We ran HSE06 hybrid DFT on Ba$_{2}$Bi$_{2}$O$_{5}$ (P2$_{1}$/c) (at 4.5 GPa) and found that its theoretical smallest direct gap is 2.912 eV.
We ran DD-RSH-CAM on RbNiO$_{6}$I (P312) and found that its theoretical band gap is 4.70 eV.
We ran DFT (PBEsol) on UBiTe (P4/nmm) (+1% biaxial strain in the (001) plane) and found that its density of states within about 0.2 eV of the Fermi level is 2.547 states/eV per atom, its spin polarisation near the Fermi level is 89.76 %, its largest spin moment on one atom is 2.515 μB, its energy relative to the unstrained cell is 3.207 meV/atom and its mean in-plane stress, positive in tension is 1.698 GPa.
When ScNbO4 (Cmmm) (-1.6% uniaxial strain along [100]) is calculated with DFT (PBEsol) (remark: without LO-TO splitting), the top optical phonon is 819 cm⁻¹.
We ran DFT (PBEsol) on lanthanum lutetium oxide (P3m1) (-0.8% biaxial strain parallel to (11$\bar{2}$0)) and found that its mean electron mass is 1.07 electron masses.
When NaCl-type mercury(II) sulfide is calculated with r²SCAN+D3(BJ), the theoretical band gap is 0.00 eV. In experiments on HgS (α (trigonal)), the band gap is 2.0 eV.
We ran SevenNet-l3i5+D3(BJ) (machine-learned potential) on InGa$_{2}$AlSb$_{4}$ (Aem2) and found that its energy of formation is -0.07 eV per atom.
We ran DFT (PBEsol) on WCo$_{4}$NiSi$_{9}$ (R3m) (under uniaxial strain of -3.6% in the [1$\bar{1}$00] direction) and found that its density of states within about 0.4 eV of the Fermi level is 0.346 states/eV per atom, its energy relative to the unstrained cell is 12.73 meV/atom and its uniaxial stress, positive in tension is -8.710 GPa.